First-principles data

At the HSE06 on r2SCAN+rVV10 geometries level, zinc blende AlN with Ca on 16.7% of the cation sites and Si on 16.7% of the cation sites (stress-free, one quasi-random Al32Ca8Si8N48 cell) (remark: not checked against measurements) shows an energy difference from the wurtzite phase, E − E_wurtzite of 66.4 meV per formula unit.

According to ωB97M-V//ωB97X-D3(BJ), the gas-phase dissociation SiMe2(nPr)⁻ → SiMe2 + nPr⁻ (remark: not checked against measurements) has a 0 K dissociation energy of 3.49 eV.

At the RPBE on r2SCAN+rVV10 geometries level, isolated chromium atom on a free-standing hexagonal BN monolayer with a quadruple vacancy, formed by removing one B atom and the three atoms bonded to it (remark: the same calculation in r2SCAN+rVV10 missed its lab check) shows a maximum binding energy over all sites, relative to the free atom (positive = bound) of 1.03 eV and an energy at the most stable site relative to an adatom on the pristine sheet of -1.16 eV.

According to r2SCAN+rVV10, the etch step (*N)2SiF2 + HCOOH(g) → (*N)SiF2(OCHO) + *NH (HCOOH breaking the Si-N back bond; once the site has reacted with 1 HF; the site also has a dative bond to *NH2) on β-Si₃N₄(0001) (NH₂: 6.0 nm⁻², NH: 6.0 nm⁻²) (periodic slab with a lateral area of 1.50 nm²) has a Si-O distance at the transition state (a bond that the reaction forms) of 2.30 Å, a N-H distance at the transition state (a bond that the reaction forms) of 1.66 Å, a scissile O–H bond length in the transition structure of 1.03 Å and a scissile Si–N bond length in the transition structure of 2.04 Å.

At the transition-state theory on ωB97M(2)//PBE0-D3(BJ) level, the gas-phase reaction IrF6 + NH3 → IrF5(NH2) + HF (remark: not checked against measurements; the barrier from the reactants' complex may be much higher) shows a log10 of the pseudo-first-order rate coefficient (s⁻¹) at 200 °C under 100 Pa of the co-reactant of -5.2, a log10 of the pseudo-first-order rate coefficient (s⁻¹) at 300 °C under 100 Pa of the co-reactant of -3.4 and a log10 of the pseudo-first-order rate coefficient (s⁻¹) at 400 °C under 100 Pa of the co-reactant of -2.1.

At the optB88-vdW//rev-vdW-DF2 level, the surface reaction *HCl → *Cl + *H on the Rh(111) surface already carrying 4.0 chlorine atoms per nm² (simulation cell of 1.01 nm² in the surface plane) (remark: the same calculation in rev-vdW-DF2 missed its lab check on clean surfaces' barriers; the saddle is mainly another motion than the bond's breaking) shows a reverse reaction barrier with respect to separately adsorbed products of 0.97 eV.

According to r2SCAN+rVV10, MoOF4 adsorbed on a-HfO₂ slab with 6.7 surface OH per nm² (lateral cell area: 1.19 nm²) (remark: includes a rearrangement of the surface; one patch of a glass that a learned potential made; the adsorbed molecule has a nearly broken bond) has a Δμz of the cell on adsorption, with z along the outward normal and positive meaning positive end outward of -0.97 e Å, a vibrational zero-point term in the adsorption energy of 0.04 eV and an adsorption entropy from harmonic vibrational frequencies at 250 °C and 1 bar of -189 J/(mol K).

At the r2SCAN+rVV10//rev-vdW-DF2 level, Al(Me-amd)(CH3)2 adsorbed on Al/Rh-terminated RhAl(110) (Me-amd: N,N'-dimethylacetamidinate) (remark: the same calculation in rev-vdW-DF2 missed its lab check on binding energies) shows a ΔG_ads (harmonic approximation, 200 °C, 10 Pa) of -0.19 eV, a ΔG_ads (harmonic approximation, 300 °C, 10 Pa) of 0.15 eV and a ΔG_ads (harmonic approximation, 400 °C, 10 Pa) of 0.50 eV.

According to r2SCAN+rVV10//rev-vdW-DF2, Ti(CH3CH(CH3)O) adsorbed on N/Ti-terminated TiN(100) (remark: the same calculation in rev-vdW-DF2 missed its lab check) has a formation energy ΔEf with respect to solid titanium and gaseous CH₄, H₂O and H₂ of 1.77 eV.

At the RPBE ΔSCF on r2SCAN+rVV10 geometries level, an O atom (bonded to C; one of 4 alike) of intact adsorbed Cr(CO)6 on bare NiAl(110) surface (adsorbate coverage of 1.08 per nm²) (remark: not checked against measurements; at best metastable, as a reacted form is lower; a charge-transfer final state, so the main line may lie higher) shows an O 1s BE shift (after adding the work function of the surface without adsorbates, reference: O attached to C in Cr(CO)₆ vapor) of -2.07 eV.

At the r2SCAN-D4//ωB97X-D3(BJ) level, the gas-phase dissociative electron attachment e⁻ + SiH2(SMe2) → SiH(SMe2)⁻ + H (remark: not checked against measurements) shows a 0 K thermochemical threshold energy of 2.59 eV.

At the r2SCAN+rVV10//rev-vdW-DF2 level, the reaction CH3Cl* → CH3* + Cl* on Al/Ir-terminated IrAl(110) (remark: not checked against measurements) shows a reaction energy at infinite separation of the adsorbed species of -1.07 eV.